At the r2SCAN meta-GGA level, Pd6Au5In intermetallic (P2/m) (on the lattice of Pd6Au5Ag) shows a calculated VBM–CBM gap of 0.00 eV. At the SevenNet-l3i5 (machine-learned potential) level, the palladium nickel germanide Pd2NiGe4 (R-3m) shows a Hill-averaged shear modulus GH of 17.22 GPa, a Hill Young's modulus EH of 49.03 GPa, an elastic stiffness c11 of 112.7 GPa, an elastic stiffness c12 of 97.29 GPa, an elastic stiffness c13 of 98.01 GPa and an elastic stiffness c33 of 182.1 GPa. According to BEEF-vdW, Li4B4TeSSe6 (P1) has an effective mass of electrons of 0.45 m₀. At the DFT (PBEsol) level, Ni2Ge (P63/mmc) shows an average DOS within approximately ±0.2 eV of the Fermi level of 0.613 states/eV per atom. At the SevenNet-l3i5 (machine-learned potential) level, BaSrCu2Se2F2 (P4mm) shows an enthalpy of formation of -2.04 eV atom⁻¹. At the rev-vdW-DF2 level, As8SeS5Te6 (Pm) shows a calculated direct gap Eg,dir of 0.289 eV. According to G0W0+BSE, C8H10N2 (P21/c) (at 6 GPa) has a binding energy of the lowest Q = 0 exciton of 1.582 eV, a lowest bright exciton energy of 6.862 eV and a refractive index at 589 nm including excitonic effects of 1.752. According to DFT (PBEsol), Ag3VTe4 (P-43m) has a hole conductivity effective mass (directional harmonic mean) of 0.415 m₀, a Hill-averaged shear modulus GH of 8.62 GPa, a Hill Young's modulus EH of 22.82 GPa, an elastic stiffness c11 of 38.27 GPa and an elastic stiffness c12 of 13.19 GPa.